Calculated properties

Compound  Space group  System  Method  Remark  Result  experiment
K<sub>2</sub>NaNbSe<sub>4</sub> (potassium sodium niobium selenide)  -  (100) thin film, ~12 Å thick, indexed on the ordered crystal's axes, outermost Se replaced by Te  HSE06  -  calculated E<sub>g</sub>^dir 2.088 eV  -
Pd2SeS3  P21  neutral S vacancy (site 1 of 3), 24-atom cell  HSE06  -  calculated max. energy gap near E<sub>F</sub> 0.817 eV; calculated energy gap between occupied and unoccupied states 0.817 eV  -
RhPt<sub>2</sub>Zn intermetallic  I4/mmm  -  PBEsol  -  V/N 14.2 Å³ per atom  -
YPd<sub>2</sub>Au<sub>8</sub> intermetallic  C2/m  (100) surface plane, film thickness 7.2 Å  WC  -  E<sub>vac</sub> − E<sub>F</sub> 4.74 eV  -
Na<sub>2</sub>WO<sub>4</sub> (sodium tungsten oxide)  I4<sub>1</sub>/amd  -  r²SCAN  -  lattice parameter along the a axis 6.421 Å; unit cell dimension c 9.085 Å  -
Ca<sub>2</sub>Pt<sub>3</sub>InGa<sub>4</sub> intermetallic  P-4m2  V<sub>Pt</sub><sup>0</sup> center (8-fold site), 30-atom simulation cell  r²SCAN  -  average outward breathing displacement of the defect's nearest neighbours 0.064 Å; greatest distance moved by any host atom 0.179 Å  -
TiNbSe (titanium niobium selenide)  P4/nmm  freestanding sheet, 1 layer thick  r2SCAN+D3(BJ)  -  energy of cleavage 0.72 J m⁻²  -
Sn2BiTaO6  R3  Ga substituting for Sn (site 2 of 2), 1 in 8  TPSSh  -  net magnetic moment of the simulation cell (spin only) 1 μB; highest spin moment of any atom 0.348 μB  -
LaPo  Fm-3m  Po<sub>i</sub><sup>0</sup> center, 32-atom simulation cell  rev-vdW-DF2  -  near-Fermi-level density of states (DOS, window half-width ≈ 0.4 eV) 0.665 states/eV per atom  -
ordered InAs<sub>0.5</sub>Sb<sub>0.5</sub>  Cm  Ga<sub>In</sub> center (site 6 of 8), 1 of 24 replaced  r²SCAN  -  lattice parameter along the a axis 7.736 Å; lattice parameter b 4.467 Å; unit cell dimension c 29.32 Å; mean dopant–neighbour distance over the 4 closest atoms 2.651 Å; volume change per atom -0.859 %  -
KNaGe2As2  P3m1  (11-20) surface, 7.6 Å film  HSE03  -  VBM depth below vacuum 3.29 eV  -
InGa<sub>4</sub>BAs<sub>6</sub>  P-4m2  Sn<sub>In</sub> center, 1 of 4 replaced  HSE06  -  calculated max. energy gap near E<sub>F</sub> 0.874 eV; calculated energy gap between occupied and unoccupied states 0.000 eV  -
Sc4GaC2Sb  P-6m2  -  rev-vdW-DF2  -  near-Fermi-level density of states (DOS, window half-width ≈ 0.4 eV) 0.416 states/eV per atom  -
YCu<sub>3</sub>Ga<sub>2</sub> intermetallic  P6<sub>3</sub>/mmc  (10-10) surface plane, film thickness 7.1 Å  HSE06  -  E<sub>vac</sub> − E<sub>F</sub> 4.14 eV  -
HfCoNiGa intermetallic  F-43m  (110) surface plane, film thickness 8.5 Å  r²SCAN  doubtful  spin polarization near the Fermi level 8.22 %  -
Mn3Al9Si  P63/mmc  V substituting for Mn, 1 in 6  MS0  doubtful: the moment doesn't fit the electron count, so bands are partly filled on this k-mesh  net magnetic moment of the simulation cell (spin only) 8.271 μB; highest spin moment of any atom 1.880 μB  -
In4AlN5  I-4m2  -  TASK  -  calculated bandgap 0.93 eV  -
YSc<sub>2</sub>S<sub>3</sub> (yttrium scandium sulfide)  P-3m1  (10-10) surface plane, film thickness 9.6 Å  HSE06  doubtful: it includes the strain energy of another functional's geometry  surface energy 1.11 J m⁻²  -
CdHg<sub>4</sub>SSe<sub>4</sub>  Imm2  -  mBEEF  -  calculated bandgap 0.00 eV  -
ScGaSi2O7  C2  -  PBEsol  -  V/N 10.9 Å³ per atom  -
BiAsSe<sub>3</sub>  R3m  freestanding sheet, 2-layer stack  r2SCAN+rVV10  -  calculated bandgap 0.71 eV  -
Y<sub>6</sub>MoSb<sub>2</sub> (yttrium molybdenum antimonide)  P-62m  (10-10) surface plane, film thickness 7.0 Å  BEEF-vdW  -  near-Fermi-level density of states (DOS, window half-width ≈ 0.2 eV) 0.796 states/eV per atom  -
Ta2NbWS8  Pmm2  neutral W-on-Ta antisite (site 2 of 2), 24-atom cell, from the pure elements  rVV10  -  ΔE<sub>f</sub> 0.80 eV  -
CuTa2O6  P-1  -  r²SCAN  doubtful: the cells may differ in a second way, such as a distortion that only some of them made, so their differences needn't come from the stated change  calculated bandgap 1.13 eV  CuTa2O6 (phase not stated): band gap 2.4 eV